Ge₃Hf₃N₈ [P6̄] by PET-OMAD-S (machine-learned potential) -> elastic tensor component C44 31.75 GPa, Poisson's ratio (Voigt–Reuss–Hill average) 0.378, aggregate compressional wave velocity V_P 5.189 km s⁻¹, transverse wave speed c_T in a polycrystalline solid 2.298 km s⁻¹, θ_D^el 316.4 K
BiOF [R-3m], -2.4% biaxial strain in the (0001) plane by GGA-PBEsol -> out-of-plane strain ε_⊥ for the (0001) orientation 2.755 %
perovskite KZnF3 [Pm-3m] by MS2 -> m_e* 0.44 m₀
InGaCl2Br2 [C2/m] by rev-vdW-DF2 -> volume per atom 27.1 A^3/atom
Ge₃TiO₈ [C2/m], on the lattice of Ge3SiO8 by r²SCAN -> m_e* 1.52 m₀
SnSiO4 [P21/c] by GGA-PBEsol -> minimum distance from Si to its nearest neighbors 1.743 Å, distance from Si to its farthest first-shell neighbor 1.884 Å
Ge₂BiScS₅ [P3m1] by DFT-LDA -> m_e* 0.71 m₀
Sr₄MgTi₃O₁₀ [I4/mmm] by GGA-PBEsol -> ρ_calc 4.875 g/cm^3, mean nearest-neighbour distance 2.099 Å, a 3.942 Å, c-axis lattice parameter 29.74 Å, minimum nearest-neighbour distance for Ti 1.968 Å
magnesite (MgCO3) [R-3c], +3% biaxial strain in the (0001) plane by GGA-PBE -> lowest optical phonon frequency at Γ (imaginary shown as negative) 191.4 cm^-1, mean high-frequency relative permittivity 2.744, orientationally averaged refractive index in the long-wavelength limit 1.656, birefringence Δn (n_e − n_o) -0.208; vs observed: unstrained MgCO3 (magnesite, R-3c): refractive index 1.65 (orientation-averaged, visible, relative to air), size of the birefringence 0.191 (at 589 nm, uniaxial negative)
γ-TiCu [P4/nmm], at 8 GPa by GGA-PBE -> lowest optical phonon frequency at Γ (imaginary shown as negative) 190.0 cm^-1
ZrNb₇N₈ [Cmmm] by PET-OMAD-S (machine-learned potential) -> Hill-averaged shear modulus G_H 141.7 GPa, isotropic Young's modulus in the Voigt–Reuss–Hill (VRH) scheme 366.6 GPa, Poisson's ratio (Voigt–Reuss–Hill average) 0.294, aggregate compressional wave velocity V_P 7.634 km s⁻¹, transverse wave speed c_T in a polycrystalline solid 4.125 km s⁻¹, θ_D^el 623.2 K
PtS₂, 2D slab by PET-MAD-S 1.6+D3(BJ) (machine-learned potential) -> lowest optical phonon frequency at Γ (imaginary shown as negative) 283.7 cm^-1